Crystal	Space group	System	Theory	Remark	Result
(1 0 0)-oriented Co₂Ti₂Y surface	I4/mmm	16.4 Å thick	DFT (LDA)	-	DOS within ~0.2 eV of E_F 1.016 states/eV per atom
(0 1 0)-oriented CoNi₃Pd surface	Cm	6.4 Å thick	DFT-r2SCAN	-	DOS within ~0.2 eV of E_F 0.924 states/eV per atom; DOS spin polarization near E_F -73.21 %; maximum local spin moment 2.215 Bohr magnetons
AuIrSr₄	P4/mmm	-	optPBE-vdW	-	DOS within ~0.2 eV of E_F 0.225 states/eV per atom
(3 1 1)-oriented fluorite-type PtSn₂ surface	-	3.9 Å thick	r2SCAN-L	-	DOS within ~0.2 eV of E_F 0.660 states/eV per atom
Mn4Al3	I4/mmm	-	DFT-r2SCAN	-	DOS within ~0.2 eV of E_F 0.774 states/eV per atom; Voigt–Reuss–Hill shear modulus 127.1 GPa; isotropic Young's modulus in the Voigt–Reuss–Hill (VRH) scheme 313.1 GPa; elastic stiffness c11 317.0 GPa; elastic stiffness c12 141.7 GPa; elastic stiffness c13 147.9 GPa
MgZr2Au3	-	(101) film, about 12 Å thick ({301} on the underlying tetragonal axes)	vdW-DF-C09	-	DOS within ~0.2 eV of E_F 0.823 states/eV per atom
(0001)-oriented Ti₂W₃ surface	R-3m	13.7 Å thick	DFT-r2SCAN	-	DOS within ~0.2 eV of E_F 1.154 states/eV per atom
(11-20)-oriented FeMn surface	P-6m2	7.3 Å thick	DFT-PBEsol	doubtful	DOS within ~0.2 eV of E_F 1.148 states/eV per atom; DOS spin polarization near E_F 11.04 %; maximum local spin moment 2.937 Bohr magnetons
Mo₂V₃	R-3m	-	MS-B86bl	-	DOS within ~0.2 eV of E_F 0.833 states/eV per atom
ordered CoGe₀.₂Si₀.₈	P4/m	-	DFT-r2SCAN	-	DOS within ~0.2 eV of E_F 0.615 states/eV per atom
(1 0 1)-oriented PtV₈ surface	I4/mmm	5.7 Å thick	DFT-r2SCAN	-	DOS within ~0.2 eV of E_F 1.275 states/eV per atom
(11-20)-oriented AgCo₂Cu surface	R-3m	5.2 Å thick	DFT-r2SCAN	-	DOS within ~0.2 eV of E_F 0.593 states/eV per atom; DOS spin polarization near E_F -39.15 %; maximum local spin moment 2.105 Bohr magnetons
(11-20)-oriented ordered Hf₀.₇₅Ti₀.₂₅P surface	P3m1	5.4 Å thick	r2SCAN+SOC	-	DOS within ~0.2 eV of E_F 0.416 states/eV per atom
(1 0 0)-oriented SiTi₅ surface	Cmmm	5.9 Å thick	HISS	-	DOS within ~0.2 eV of E_F 0.518 states/eV per atom
(0 1 0)-oriented As₂SSc₃ surface	Immm	8.0 Å thick	DFT (LDA)	-	DOS within ~0.2 eV of E_F 0.302 states/eV per atom
(11-20)-oriented CCrGaTa surface	P-3m1	6.0 Å thick	DFT-HSE06	-	DOS within ~0.2 eV of E_F 0.255 states/eV per atom; DOS spin polarization near E_F 54.48 %; maximum local spin moment 2.900 Bohr magnetons
IrLa₂Pd	P4/mmm	-	BLYP	-	DOS within ~0.2 eV of E_F 0.608 states/eV per atom; Fermi-surface average of v_F 5.008 10⁵ m/s
(11-20)-oriented C₃W₄ surface	R-3m	6.0 Å thick	DFT-r2SCAN	-	DOS within ~0.2 eV of E_F 0.478 states/eV per atom
GeRuSi	P4/nmm	-	WC	-	DOS within ~0.2 eV of E_F 0.282 states/eV per atom
(1 1 0)-oriented FeMn₄Ni₄Pt surface	P4mm	6.1 Å thick	DFT-HSE06	-	DOS within ~0.2 eV of E_F 0.224 states/eV per atom; DOS spin polarization near E_F -7.68 %; maximum local spin moment 4.146 Bohr magnetons
(1 1 1)-oriented palladium surface	Fm-3m	13.4 Å thick	DFT-r2SCAN	-	DOS within ~0.2 eV of E_F 2.211 states/eV per atom
(1 0 0)-oriented AuBi₂Sr surface	P4/nmm	9.5 Å thick	DFT-HSE06	-	DOS within ~0.2 eV of E_F 0.353 states/eV per atom
Ni8ZnSi2	Immm	(001) surface, 10.6 Å film	DFT-r2SCAN	-	DOS within ~0.2 eV of E_F 1.001 states/eV per atom
(1 1 0)-oriented Co₂Fe₃Mn₂ surface	C2/m	7.6 Å thick	DFT-PBEsol	-	DOS within ~0.2 eV of E_F 1.352 states/eV per atom; DOS spin polarization near E_F -5.15 %; maximum local spin moment 2.514 Bohr magnetons
Mn₃Nb₂Ta	P4/mmm	-	DFT-PBEsol	-	DOS within ~0.2 eV of E_F 0.334 states/eV per atom; Voigt–Reuss–Hill shear modulus 103.7 GPa; isotropic Young's modulus in the Voigt–Reuss–Hill (VRH) scheme 272.8 GPa; elastic stiffness c11 474.0 GPa; elastic stiffness c12 128.9 GPa; elastic stiffness c13 133.3 GPa
(1 0 0)-oriented CrKNa₂O₄ surface	I-42m	14.4 Å thick	DFT-PBEsol	-	DOS within ~0.2 eV of E_F 0.574 states/eV per atom; DOS spin polarization near E_F 100 %; maximum local spin moment 0.865 Bohr magnetons
(1 1 0)-oriented CoFe₂Ni₂Pt surface	P4mm	5.5 Å thick	DFT-HSE06	-	DOS within ~0.2 eV of E_F 0.303 states/eV per atom; maximum local spin moment 3.319 Bohr magnetons
(11-20)-oriented AgScSn surface	P-6m2	9.3 Å thick	WC	-	DOS within ~0.2 eV of E_F 0.826 states/eV per atom
AsCTi₂	R-3m	-	DFT (LDA)	-	DOS within ~0.2 eV of E_F 0.699 states/eV per atom; Fermi-surface average of v_F 3.077 10⁵ m/s
W3Mo4	C2/m	-	DFT-r2SCAN	-	DOS within ~0.2 eV of E_F 0.512 states/eV per atom
(1 0 0)-oriented LaSiZn₃ surface	I4mm	4.2 Å thick	r2SCAN+SOC	-	DOS within ~0.2 eV of E_F 0.582 states/eV per atom
(1 1 0)-oriented BaIn₂Ir surface	Cmcm	12.3 Å thick	DFT-PBEsol	doubtful	DOS within ~0.2 eV of E_F 0.688 states/eV per atom